Pca2₁ HfO2 with La on 6.25% and P on 6.25% of the cation sites (fully relaxed Hf28La2P2O64 supercell, one special quasi-random structure) was studied in DFT-r2SCAN (remark: not checked against measurements), where its mean optical permittivity equals 4.52.

Within r2SCAN+rVV10, Y/V co-substituted ZrO2 (monoclinic, P21/c) with cation fractions of 6.25% and 6.25%, respectively (fully relaxed Zr28Y2V2O64 supercell, one special quasi-random structure) (remark: not checked against measurements) is found to have a mean optical permittivity of 5.01.

monoclinic (P21/c) HfO2 with Y on 6.25% of the cation sites and V on 6.25% of the cation sites (stress-free, one quasi-random Hf28Y2V2O64 cell) was studied in DFT (LDA) (remark: not checked against measurements), where its mean optical permittivity equals 5.33.

Sr/Nb co-doped tetragonal ZrO2 (P42/nmc) with 6.25% Sr and 12.5% Nb on the cation sites (fully relaxed Zr26Nb4Sr2O64 supercell, one special quasi-random structure) was studied in DFT-PBEsol (remark: not checked against measurements; the tetragonal cell is distorted, and is tetragonal only on average), where its mean optical permittivity equals 5.52.

monoclinic (P21/c) HfO2 with Se on 6.25% of the anion sites (stress-free, Hf32O60Se4 cell) was studied in DFT-r2SCAN (remark: not checked against measurements), where its mean optical permittivity equals 5.02.

Pca21-phase Hf0.5Zr0.5O2 doped with 12.5% Gd and 6.25% Si (cation-site basis) and containing 3.12% compensating O vacancies (O-site basis) (fully relaxed Hf13Zr13Gd4Si2O62 supercell, one special quasi-random structure) was studied in DFT (LDA) (remark: not checked against measurements; a more distorted form of the stress-free polar phase is lower), where its mean optical permittivity equals 5.07.